Computed values

crystal & space group & theory & result \\
\hline
LaScPd3 & P21/c & r2SCAN & La 5d partial density of states at the Fermi level per eV per La atom 0.72; La 4f partial density of states at the Fermi level per eV per La atom 0.063; Sc 3d partial density of states at the Fermi level per eV per Sc atom 0.68; Pd 4d partial density of states at the Fermi level per eV per Pd atom 0.13 \\
Na4Ce3BiS8 & R-3m & r2SCAN & net spin moment 0.06 Bohr magnetons per atom \\
Mg3NiPd2 & P4/mmm & r2SCAN & wavelength at the reflectance minimum 460 nm; reflectance at the dip 50 % \\
Sc4As2PS & P2/m & r2SCAN & EFG tensor eigenvalue V_zz for P -0.28 ×10²¹ V/m²; (V_xx − V_yy)/V_zz at the P site 0.95; EFG tensor eigenvalue V_zz for S 0.65 ×10²¹ V/m²; (V_xx − V_yy)/V_zz at the S site 1; magnitude of the S quadrupole coupling constant 1.09 MHz; highest ν_NQR(S) 0.631 MHz \\
Ti5NbC3 & C2/m & r2SCAN & unscreened Drude plasma energy 3.17 eV; minimum unscreened ħω_p over polarizations 2.93 eV; solar absorptivity of the opaque material 50 %; visible light transmittance of a 10 nm film 28 %; mean ε2 over 800–2500 nm (interband only, no Drude term) 22 \\
AgCrP2O7 & P21/c & HSE06 & max abs(m) in Cr atomic spheres 2.44 μB \\
Zr3Ru2RhGa3 & P-62m & r2SCAN & E_form -0.73 eV/atom \\
FrLiHgPo2 & Cmme & r²SCAN+rVV10 & nearest-neighbour Hg–Po distance 2.72 angstrom; nearest-neighbour Li–Po distance 2.94 angstrom; nearest-neighbour Fr–Po distance 4.07 angstrom \\